DFT results

With DFT (r2SCAN), we obtain for Mg6AgAl2 (P-62m) an enthalpy of formation of -0.05 eV per atom.
With r²SCAN+rVV10, we obtain for Br6 Eu1 Fr2 Na1 (Fm-3m, #225) a mean atoms-in-molecules (AIM) basin volume for Fr of 45.3 Å³, a mean atoms-in-molecules (AIM) basin volume for Na of 8.9 Å³, a mean atoms-in-molecules (AIM) basin volume for Eu of 17.6 Å³ and a mean atoms-in-molecules (AIM) basin volume for Br of 41.3 Å³.
With DFT (r2SCAN), we obtain for B1 Ru6 Ta2 (Fm-3m, #225) a Ta 5d electron count per atom (filled states) of 3.7, an occupied Ta 5d band center relative to the Fermi level of -2.70 eV, a Ru 4d electron count per atom (filled states) of 7.2, an occupied Ru 4d band center relative to the Fermi level of -2.73 eV, a B 2p electron count per atom (filled states) of 2.4 and an occupied B 2p band center relative to the Fermi level of -4.71 eV.
With DFT (r2SCAN), we obtain for Pd2PtSn (P4/mmm) a computed bandgap energy of 0.00 eV.
With r²SCAN+U, we obtain for Ni7 O12 Y1 (Im-3, #204) an Y 4d projected DOS at the Fermi level (states/eV per Y atom) of 0.014, a Ni 3d projected DOS at the Fermi level (states/eV per Ni atom) of 0.15 and an O 2p projected DOS at the Fermi level (states/eV per O atom) of 0.16.
Calculations on As2 Hf1 Sb2 Ti3 (P3m1, #156) with DFT (r2SCAN) yield a L* of 75, a CIELAB a* of 1, a b* value of 0.00 and a C* value in CIELAB color space of 1.
With DFT (r2SCAN), we obtain for C5 Hf1 Zr5 (C2/m, #12) a ρλ figure of merit along the worst transport axis of 28.8 ×10⁻¹⁶ Ω m².
Calculations on Ba2 Mo1 Np1 O6 (I4/m, #87) with r²SCAN+U yield an enthalpy of formation of -3.09 eV per atom.